DFT results

At the SG4 level, Sr₃ZnIn₂ in No. 123 (lattice parameters set to Sr₃MgIn₂ values) shows a density of states within about 0.2 eV of the Fermi energy of 0.656 states/eV per atom. According to SCAN+rVV10, GaAl₃AsBi₃ in No. 156 (lattice parameters set to GaAl₃AsSb₃ values) has a density of states within about 0.2 eV of the Fermi energy of 0.054 states/eV per atom. According to HSE06, Sr2PtAl in R3m has a density of states within about 0.2 eV of the Fermi energy of 0.665 states/eV per atom, a ⟨vF⟩ of 5.310 10⁵ m/s, a G_VRH of 6.11 GPa, a polycrystalline Young's modulus (Hill) of 16.94 GPa, a single-crystal elastic constant C11 of 48.06 GPa and a single-crystal elastic constant C12 of 35.50 GPa. At the AM05 level, BaCd₂Sb in No. 99 shows a density of states within about 0.2 eV of the Fermi energy of 0.494 states/eV per atom, a ⟨vF⟩ of 4.485 10⁵ m/s, a Drude plasma energy ħω_p averaged over directions of 3.108 eV, a Drude plasma frequency for light polarized in the basal plane of 3.261 eV, a ħω_p,c of 2.777 eV and a directionally averaged resistivity–mean free path product of 27.71 10⁻¹⁶ Ω m². According to LDA, TaWPd₂ in No. 99 has a density of states within about 0.2 eV of the Fermi energy of 1.096 states/eV per atom and a ⟨vF⟩ of 2.692 10⁵ m/s. According to HISS, TiNb₂RuN₂ in No. 44 has a density of states within about 0.2 eV of the Fermi energy of 0.300 states/eV per atom. At the PBEsol level, Ga₂B₂NAs₃ in No. 8 shows a density of states within about 0.2 eV of the Fermi energy of 0.099 states/eV per atom. At the r2SCAN level, BaCu₄As₂ in No. 65 (external pressure of 20 GPa) shows a density of states within about 0.2 eV of the Fermi energy of 0.326 states/eV per atom. According to optB86b-vdW, Y₃O in No. 182 has a density of states within about 0.2 eV of the Fermi energy of 1.292 states/eV per atom. According to r2SCAN+rVV10, FeAg₂Cu in No. 123 has a density of states within about 0.2 eV of the Fermi energy of 0.527 states/eV per atom, a ⟨vF⟩ of 5.993 10⁵ m/s, a spin polarisation in the vicinity of the Fermi level of -49.07 % and a largest local spin magnetic moment μ_spin of 3.190 μB. At the rMS-RPBEl level, CaScSb in P4/nmm shows a density of states within about 0.2 eV of the Fermi energy of 0.865 states/eV per atom. According to HSE06, Sc₃AsS₂ in No. 71 has a density of states within about 0.2 eV of the Fermi energy of 0.363 states/eV per atom, a G_VRH of 65.41 GPa, a polycrystalline Young's modulus (Hill) of 161.6 GPa, a Voigt-Reuss-Hill Poisson ratio ν_VRH of 0.235, an isotropic aggregate VP of 6.780 km s⁻¹ and an isotropic aggregate VS of 3.990 km s⁻¹. At the r2SCAN+rVV10 level, SrLaZr₂O₆ in No. 121 shows a density of states within about 0.2 eV of the Fermi energy of 0.353 states/eV per atom. According to LDA+U, MgYPtGe₂ in No. 119 has a density of states within about 0.2 eV of the Fermi energy of 0.192 states/eV per atom. According to HSE06, Ti₂SiC in No. 123 has a density of states within about 0.2 eV of the Fermi energy of 0.102 states/eV per atom, a G_VRH of 99.18 GPa, a polycrystalline Young's modulus (Hill) of 249.2 GPa, a single-crystal elastic constant C11 of 319.9 GPa, a single-crystal elastic constant C12 of 128.4 GPa and a single-crystal elastic constant C13 of 72.20 GPa. According to OFR2, Ga₃AlSb₃N in No. 25 has a density of states within about 0.2 eV of the Fermi energy of 0.103 states/eV per atom. At the HSEsol level, NiAu2In in P4/mmm (on the lattice of PdAu2In) shows a density of states within about 0.2 eV of the Fermi energy of 0.308 states/eV per atom, a spin polarisation in the vicinity of the Fermi level of 9.04 % and a largest local spin magnetic moment μ_spin of 0.393 μB. At the HSE06 level, BaCaIrAgN in No. 74 (-1% (001) biaxial strain) shows a density of states within about 0.2 eV of the Fermi energy of 0.377 states/eV per atom, an energy difference ΔE with respect to the unstrained lattice of 2.954 meV per atom and a half-trace of the in-plane stress tensor (compression negative) of -2.156 GPa. At the TPSS level, TaNbAu₂ in No. 123 (remark: doubtful) shows a density of states within about 0.2 eV of the Fermi energy of 0.756 states/eV per atom and a ⟨vF⟩ of 4.407 10⁵ m/s. At the SCAN level, TaPd in No. 129 (ε_[100] = -1.6%, uniaxial) shows a density of states within about 0.2 eV of the Fermi energy of 0.504 states/eV per atom, a ⟨vF⟩ of 4.913 10⁵ m/s, an energy difference ΔE with respect to the unstrained lattice of 1.353 meV per atom and a tension-positive uniaxial stress of -1.660 GPa. At the HSE06 level, PtAg₃ in No. 221 (external pressure of 2 GPa) (remark: doubtful) shows a density of states within about 0.2 eV of the Fermi energy of 0.222 states/eV per atom. According to r2SCAN+rVV10, Co₄Pt in No. 71 has a density of states within about 0.2 eV of the Fermi energy of 0.780 states/eV per atom, a spin polarisation in the vicinity of the Fermi level of -66.87 % and a largest local spin magnetic moment μ_spin of 2.057 μB. According to BLYP, Zr₂Si in No. 140 has a density of states within about 0.2 eV of the Fermi energy of 0.583 states/eV per atom. At the WC+SOC level, LaYS₂ in No. 166 shows a density of states within about 0.2 eV of the Fermi energy of 0.525 states/eV per atom and a ⟨vF⟩ of 6.165 10⁵ m/s.